1. CuSn4 [Ccce, No. 68], (1 1 0) slab, 11.1 Å thick film: r2SCAN+SOC work function φ 4.25 eV